Calculated properties

According to optB88-vdW//rev-vdW-DF2, Si₃H₈* + F* → SiH₃SiH₂SiH₂* + HF* on Si-terminated NbSi₂(10-12) with a F precoverage of 16.3 per nm² (periodic surface cell of 1.53 square nanometres) (remark: the same calculation in rev-vdW-DF2 missed its lab check on clean surfaces' barriers; the layer has a lower arrangement that the search missed; the surface itself rearranges; the layer rearranges into a lower form than its reference; may include a further rebuilding of the surface; it binds differently on the clean surface; the clean surface's value is doubtful) has an E_TS(covered) − E_TS(clean), both relative to the gas phase of 1.00 eV.
At the ωB97M-V/C-PCM//B3LYP-D4 level, the aqueous cleavage of the Ti-O bond of Ti(OH)2F-OTi(OH)3 (a cluster model of TiO2) by OH⁻ (3 further explicit waters, etchant at 1 mol/L, hydrolysis) (remark: this method missed its lab check; the metal has fewer neighbors than in many solids, so may react far more easily than its film; the metal may hold too few waters; ωB97M-V's barriers on metals are below measured ones; forms with a further bridge, which can be much lower, were left out) shows an overall free-energy barrier ΔG‡ (25 °C, largest climb from the reactants or any earlier minimum) of 30.3 kJ/mol and a log10(k_Eyring/s⁻¹) per bond at 25 °C with 1 mol/L etchant of 7.5.
According to harmonic transition-state theory on RPBE//rev-vdW-DF2, the decomposition of chemisorbed or physisorbed CH₃CH(CH₃)NCHCNC(CH₃)CH₃ to surface-bound CH₃CH(CH₂)NCHCNC(CH₃)CH₃ and H on Co/Si-terminated CoSi₂(110) has a base-10 logarithm of the forward reaction rate constant in s⁻¹ at 200 °C of 2.1, a base-10 logarithm of the forward reaction rate constant in s⁻¹ at 300 °C of 3.9, a base-10 logarithm of the forward reaction rate constant in s⁻¹ at 400 °C of 5.1 and a base-10 logarithm of the per-site reverse rate constant in s⁻¹ at 300 °C and unit coverages of 3.1.
At the LDA level, calcium and tin co-doped zinc blende GaN, 25 at.% Ca and 25 at.% Sn on the cation sublattice (stress-free, Ga₂₄Ca₁₂Sn₁₂N₄₈ SQS supercell, one configuration) (remark: not checked against measurements) shows an a lattice parameter of 4.744 angstrom.
At the GGA-PBEsol level, diffusion of the Ni vacancy along the coincidence interface of Si-terminated NiSi2(111) with O-terminated α-quartz SiO2(0001) (surface cell ratio 7:4, misorientation 19.1°, ε1 = 2.4% and ε2 = 2.4% in SiO₂) (remark: the same calculation in r2SCAN missed its lab check; an idealized interface; may depend on the cell's width) shows an energy change on moving the defect from bulk NiSi₂ to the boundary (negative if energetically favourable) of -1.60 eV.
According to HISS + one-dimensional multiphonon theory with HSE06 coupling, Bi on Ge's site next to S on Ge's site in diamond-cubic Ge [Fd-3m] (net spin 0 μB at charge +1 and 1 μB at charge 0) (remark: it has rearranged away from the named sites; one charge is never the lowest (negative U); from an extrapolated curve; such values missed their lab check badly, and real capture can be far faster) has a σ_p (direct multiphonon, 300 K, q = 0) of 1.9e-16 cm².
According to r2SCAN on HSE06 geometries, a substitutional Al impurity at the Ge site in quartz-type GeO₂ (charge 0, spin 1/2, about C1 symmetry, nucleus: O with 1 Ge at 1.82 Å and 1 Al at 1.87 Å, with the most spin) (remark: HSE06, which gave the structure, may spread the hole too far; in a test radical the isotropic part was over 25% off the all-electron value) has an isotropic part of the ¹⁷O hyperfine tensor of -79.1 MHz and a uniaxial hyperfine constant b of the oxygen-17 nucleus (A∥ = a + 2b) of -103 MHz.
At the ωB97X-D3(BJ) level, the gas-phase insertion pathway from Al(CH₃)₂Cl + SiHCl to Al(SiHCl₂)(CH₃)₂ shows a partial charge on the product's aluminum atom (Hirshfeld scheme) of 0.51 e and a partial charge on the product's silicon atom (Hirshfeld scheme) of 0.18 e.
According to HSE06-D3(BJ)//r2SCAN+rVV10, the etch step *ZrF2 + *O + HF(g) → *ZrF2-F + *O-H (HF splitting its H-F bond; once the site has reacted with 2 HF) on monoclinic ZrO₂ (001) surface without adsorbates (lateral cell size: 1.07 nm²) (remark: not checked against measurements; other bonds change too; the surface is metastable, as it has a lower form) has a reaction energy ΔE at the best site identified (product minus isolated reactants) of -1.42 eV.
According to HSE06-D3(BJ)//r2SCAN+rVV10 with a ωB97M-V cluster correction, the reaction N-SiH2(NEt2)* + NH2 → N-SiH(NH2)(NEt2)* + H (ligand's substitution by a radical; following N-H* + SiH2(NEt2)2 → N-SiH2(NEt2)* + HNEt2; the grafted Si is bonded to one NH of the surface) on β-Si3N4(0001) with 6.0 NH2 and 6.0 NH per nm² (1.50 nm² cell) (remark: not checked against measurements; a barrierless path may exist; a higher saddle may lie on the way; a lower path may exist; an electron probably moves on adsorption; the surface has already gained unpaired spins) has an E_a from the adsorbed state of 0.59 eV.
At the rev-vdW-DF2 level, the band of the Al-O stretch of OH bonded to Al and Mo (one mode per cell) at the reacting site after the step O-H* + MoO2Cl2 → O-MoO2Cl* + HCl on (10-10) surface of AlN with one OH group bonded to each outermost aluminum and one hydrogen atom to each outermost nitrogen (slab model with a cell area of 0.9 nm²) (remark: not checked against measurements; the product may have lower forms) shows an IR intensity per cell with the field normal to the surface of 16 km/mol.
At the RPBE on r2SCAN geometries level, interstitial Bi (Biᵢ) diffusion in Ta₄N₅ [I4/m] (remark: not checked against measurements; a lower path may be missing) shows an energy barrier for migration parallel to [001] of 4.53 eV, an upper bound on the migration barrier for three-dimensional diffusion of 4.78 eV, a formation energy of the highest transition state for Bi migration, referenced to bulk Bi of 12.22 eV and an E_m for the direct interstitial mechanism, solute never residing on a host site of 4.33 eV.
According to r2SCAN+rVV10, an Ir atom (in a molecule with no bond to the surface; bonded to 9 C) of intact adsorbed (1,3-cyclohexadiene)(methylcyclopentadienyl)iridium on α-cristobalite SiO2(101) with 4.9 single silanols per nm² (coverage 0.61 per nm²) has an Ir-C bond length (min) of 2.12 angstrom, a longest Ir–C bond length of 2.28 angstrom and a Δz above the uppermost heavy atom of the adsorbate-free surface of 2.4 angstrom.
At the r²SCAN level, interstitial F in IrSi [Pnma] (another low site, F next to 1 Si, 1.07 Å from the nearest ideal Si site) shows a F Bader charge of -0.88 e and a fluorine atomic volume V from Bader partitioning of 8.8 Å^3.
According to r2SCAN+rVV10, (Ca, Zr) co-doped layered hexagonal AlN with 8.33% Ca and 8.33% Zr on the cation sites, layers held flat (epitaxially strained to the (0001) plane of the wurtzite phase at +2% biaxial strain, single Al₄₀Ca₄Zr₄N₄₈ SQS) (remark: not checked against measurements) has an a lattice parameter of 3.271 angstrom and a lattice parameter c of 4.453 angstrom.
According to DD-r2SCAN, a substitutional Se impurity at the O site in monoclinic Ga₂O₃ (O site with 3 Ga ligands, mean bond length 1.91 Å, net spin moment 1 μB when the charge is +1 and 0 μB when it is 0) (remark: one charge is never the lowest (negative U); the host also self-traps holes; such values missed their lab check) has a vertical emission energy for recombination of a valence band hole with the defect in charge state 0 of 1.09 eV and a vertical absorption energy for exciting a valence band electron to the defect at charge +1 of 3.20 eV.
According to r²SCAN, an Al–Al defect pair (Al_La–Al_La) in hexagonal La₂O₃ (charge 0, Ci but nearly C2h symmetry, local vibrational mode: the 2nd highest of 7) has a mode kinetic energy fraction on O at 1.77 Å from the defect Al atom (higher value of 2 such neighbors) of 0.29, a fractional contribution to the mode's kinetic energy from the smaller contributor of 2 oxygen atoms 1.77 Å from the defect's aluminum of 0.26, a fractional contribution of one of the defect's two aluminum atoms to the kinetic energy of the mode of 0.22, a fraction of the mode's kinetic energy on the other of the two defect Al atoms of 0.19 and a vibration angle from the c-axis for one of the two defect Al atoms of 81 °.
At the finite-field PBEsol level, those unreacted O-H bonds that were held in place (14 per cell) around the step O-SiMe3* + TiCl4 → O-TiCl3* + SiMe3Cl (earlier: SiMe3(NMe2) binds at O-H and loses NMe2 as HNMe2) on hydroxylated alpha-Al₂O₃ (0001) carrying 15.3 × 10¹⁴ bridging OH/cm² (slab model with a cell area of 1.4 nm²) (remark: not checked against measurements; each bond is taken as a local mode) shows a pre-reaction IR intensity summed over their stretching modes, with the field perpendicular to the surface of 64 km/mol.
According to HISS, Al-site Zn near the a-Al₂O₃/a-InGaZnO₄ interface (0.4 Å deep in the a-Al₂O₃ layer measured from interface 2, bonded to 4 O) (remark: one site in one model; involves a charge at which the stack's own anions bond to each other; the same calculation in HSE06 missed its lab check) has an ε(+1/-1) − E_VBM, a-InGaZnO₄ of 1.67 eV.
At the HSE level, a substitutional Ni impurity at the Zn site in zinc-blende ZnS (lowest-energy configuration for each charge state) (remark: not checked against measurements) shows an algebraically smallest eigenvalue of P_ij, the elastic dipole tensor, in the 0 charge state (positive if the crystal expands) of -1.7 eV, a P_2 (q = 0), elastic dipole tensor eigenvalue with P_1 ≤ P_2 ≤ P_3 (positive for expansion) of -1.7 eV and a largest eigenvalue of the defect force-dipole tensor at charge 0 (positive when the defect expands the lattice) of 0.7 eV.
According to ωB97M-V//ωB97X-D3(BJ), the reactant complex of the gas-phase abstraction Ru(C2H5)Cp(CO)2 + F → Ru(C2H4)Cp(CO)2 + HF (in the doublet electronic state) (remark: not checked against measurements) has an enthalpy relative to the separated reactants at 298 K of -158.7 kJ/mol.
At the r2SCAN+rVV10 level, the etch step CH2F2(g) → CH2F (on 1 As) + F (on 1 Ga) (CH2F2 breaking its C-F bond) on clean (110) facet of In₀.₅Ga₀.₅As (lateral cell size: 1.46 nm²) (remark: its k-points omit Γ, so the gap may be too wide; the alloy is an ordered stand-in) shows a pre-reaction highest occupied energy level of the slab with respect to vacuum of -5.39 eV and a slab LUMO energy vs. vacuum before the reaction step of -3.75 eV.
At the ωB97X-D3(BJ) level, gaseous W(vtms)(CO)4⁺ (doublet, rearranged, cation of: tetracarbonyl(vinyltrimethylsilane)tungsten) shows a closest W-C distance of 2.032 angstrom.
According to rev-vdW-DF2 with HSE06 band edges, interstitial F in Ge4SeS3 [P-1] (an ordered alloy, with the pure elements as reservoirs) (remark: a lower state may be missing; not checked against measurements) has a defect formation energy with E_F halfway between the VBM and CBM of -2.23 eV and a q minimizing the formation energy E_f(q) at E_F = E_g/2 above the VBM of -1 e.
According to HSE06 on r2SCAN geometries, a Ga atom (neighbours O at 1.87, 1.87, 1.91 and 1.97 Å; nearest metal Ga at 2.69 Å; 4.82 Å from the defect) at an O vacancy holding one H (charge 0; as H on metal; the missing O was bonded to 3 Ga; nearest metals Ga at 1.5 Å, Ga at 2.9 Å, Ga at 3.1 Å, Ga at 3.2 Å and Ga at 3.3 Å) in non-crystalline Ga-Zn oxide of metal composition Ga:Zn = 5:1 (remark: a learned potential made the glass; this form is never the stable one in HSE06) has a s-channel spin population in the atom's projector augmented-wave sphere of 0.035 electrons, a p-electron spin moment of the atom within its PAW sphere of 0.044 electrons and a net spin of d character in the atom's projector augmented-wave sphere of 0.022 electrons.
At the r2SCAN+rVV10 level, the bilayer of WSSe (S-W-Se from the bottom) over WSSe (Se-W-S from the bottom) along the sliding path from AbA BcB to AbA CaC (biaxial strain of +4%, stacking sequence read from the bottom up, capital letters denote anions) (remark: not checked against measurements) shows an a (fixed at the monolayer value for the given strain) of 3.366 angstrom, a magnitude of the vacuum-level difference across a freestanding WSSe layer on this lattice of 0.675 V, a change in the electrostatic potential rise from the vacuum below to the vacuum above of 148.8 mV, a half the magnitude of the change in 2D out-of-plane polarization on switching of 0.659 pC/m, an interlayer binding energy of 20.68 meV Å⁻² and an energy barrier for interlayer sliding of 17.41 meV per unit cell.
According to r2SCAN ΔSCF, a hydroxyl's O at interstitial H (charge +1) in amorphous mixed oxide of indium, gallium and zinc in the atomic proportions 2:3:1 (remark: a learned potential made the glass; without the cell's charged background, about 0.2 eV higher per unit of positive charge; some sites aren't minima in HSE06; some sites include a lasting rearrangement of the glass) has a ΔE_B(O 1s) averaged over the 9 sites with a first coordination shell of 1 In and 1 Ga, measured from the mean O value in the film without defects of 1.35 eV, a ΔE_B(O 1s) averaged over the 3 sites with a first coordination shell of 1 In and 2 Ga, measured from the mean O value in the film without defects of 1.56 eV and an O 1s XPS binding-energy shift from the element's average in the defect-free film (mean over the 4 sites with a bonding environment of 1 In, 1 Ga and 1 Zn) of 1.29 eV.
At the r2SCAN+rVV10 level, B1-phase GaN with Be occupying 4.17% and Zr occupying 4.17% of cation sites (stress-free, Ga₄₄Be₂Zr₂N₄₈ SQS supercell, one configuration) (remark: not checked against measurements) shows an a lattice parameter of 4.231 angstrom.
At the r2SCAN+rVV10 level, the ligand transfer Cl* + Ga(CH3)3 → CH3* + GaCl(CH3)2, which hands CH3 to a top Ni atom (originally bonded to 5 Cl) on (10-14)-oriented NiCl₂ surface (in-plane supercell area: 1.44 nm2) (remark: the saddle may be that of another motion) shows a ΔZPE of activation from the adsorbed state of -0.03 eV and a zero-point contribution to the energy of the transition state above the separated reactants of -0.01 eV.
According to RPBE, an adsorbed Zn 3-mer on O-modified Ru(0001) (2×2 adlayer, θ = 1/4, hcp threefold sites) (lowest-lying isomer found, unreacted with the support) (remark: the same calculation in r2SCAN+rVV10 missed its lab check) has an island binding energy per atom with respect to well-separated adatoms (> 0 if bound) of 0.08 eV, an energy required to detach a single atom from the cluster onto the bare surface as an isolated adatom of 0.07 eV, an energy per metal atom referenced to the bulk phase of the metal of 0.01 eV and a cohesive energy per atom of the adsorbed cluster, including its bonding to the surface, vs. free atoms (positive = bound) of 0.74 eV.
At the PBEsol ΔSCF on r2SCAN geometries level, Ba on Hf's site next to S on O's site in monoclinic HfO2 [P21/c] (charge -2, on the O site with 3 Hf at 2.04 to 2.14 Å, atom: Hf with 6 O at 2.02 to 2.25 Å and 1 S at 2.44 Å, 2.4 Å from the defect) (remark: such values missed their lab check, which had only other elements; the frozen core may make Hf's shifts 10 to 20% too large) shows a Hf 4f binding energy shift with respect to the pristine bulk of -0.69 eV.
At the PBEsol ΔSCF on r2SCAN+rVV10 geometries level, an N atom (bonded to H and 2 C) of intact adsorbed imidazole on hydroxylated (001) face of anatase-phase TiO₂ bearing 4.7 terminal OH groups per square nanometer (surface concentration Γ = 0.78 nm⁻²) (remark: the real surface's full reconstruction is left out) shows a binding energy E_b of the nitrogen 1s level with respect to the vacuum level of the surface without adsorbates (calibrated to one measured line) of 407.08 eV.